Calculated properties

formula  space group  case  theory  remark  result
K2Te3  Pnma  substitutional sulfur impurity at the tellurium site (S_Te) (6-fold site), 1/24 substitution  r²SCAN  -  unit-cell parameter a 16.14 Å; unit-cell parameter b 10.15 Å; lattice constant c 4.698 Å; average distance from the dopant site to its 2 nearest neighbors 2.494 Å; ΔV/V (per-atom volumes) -0.936 %
V2FePt6  P-62m  -  r2SCAN+rVV10  not the ground state  net magnetic moment μ 0.3 μB per atom
InGeTe  R-3m  atomically thin sheet, 1 layer thick  HSE06+D3(BJ)  -  calculated E_g^dir 0.805 eV
Sc6Fe3Zn3BC2  C2/m  -  SevenNet-l3i5 (machine-learned potential)  -  Γ-point frequency of the computational cell's topmost phonon branch 839.9 1/cm; energy relative to the composition-weighted average of Sc2FeZnC and Sc2FeZnB in their P4/mmm forms -8.760 meV per atom